Calculated properties

Crystal; Case; Method; Remark; Bader charge of Ru (ground state) [e]; Bader charge of Ru (with the core hole, counting its charge) [e]
Ru(0001), with a quarter layer of O in hcp hollows (2×2); "surface Ru atom (bonded to 9 Ru, and to Cl of the adsorbate; 1.2 Å below the adsorbate-free surface's top heavy atom; one of 2 alike) beside intact adsorbed InCl3, coverage 0.99 per nm²"; r²SCAN on r²SCAN+rVV10 geometries; "partly dissociated, with a bond stretched by over 18%; at best metastable, as a reacted form is lower"; 0.15; -0.16